Simulation summary

r2SCAN+D3(BJ) run on Mg₂Rh₃In (010) surface (space group Cmmm), thickness t = 13.2 Å finished: γ_surf = 2.2 J m-2
r2SCAN+D3(BJ) run on InAl3P2As2 (space group Cm), (010) surface, 4.0 Å film finished: γ_surf = 0.8 J m-2
WC run on Ca₂ZnNAs (010) surface (space group P2₁/m), thickness t = 7.6 Å (remark: doubtful: it includes the strain energy of another functional's geometry) finished: γ_surf = 1.2 J m-2
HSE run on RuCu₂Al₆ (11-20) surface (space group P-3m1), thickness t = 8.1 Å (remark: doubtful: it includes the strain energy of another functional's geometry) finished: γ_surf = 1.4 J m-2
GGA-PBEsol run on TaV₂Ge₆ (001) surface (space group C222), thickness t = 13.2 Å finished: γ_surf = 1.8 J m-2
GGA-PBEsol run on Ga₃Al₂NP₄ (010) surface (space group Cm), thickness t = 3.7 Å finished: γ_surf = 0.7 J m-2
r²SCAN run on cadmium diarsenide (001) surface (space group P4₁2₁2), thickness t = 5.1 Å finished: γ_surf = 0.4 J m-2
HSEsol run on Hf₂NbCN₂ (100) surface (space group I4mm), thickness t = 9.5 Å (remark: doubtful: it includes the strain energy of another functional's geometry) finished: γ_surf = 3.2 J m-2
r²SCAN run on LaSnO (space group P4/nmm), (100) surface, 10.1 Å film finished: γ_surf = 0.7 J m-2
HSE run on Sn5STe4 (space group R-3m), (11-20) surface, 8.8 Å film (remark: doubtful: it includes the strain energy of another functional's geometry) finished: γ_surf = 0.1 J m-2
GGA-PBEsol run on Mg₅Ga₄Al₄ (100) surface (space group I4/m), thickness t = 7.7 Å finished: γ_surf = 0.9 J m-2
HISS run on NiAl4 (space group I4/mmm), (110) surface, 5.9 Å film (remark: doubtful: it includes the strain energy of another functional's geometry) finished: γ_surf = 1.5 J m-2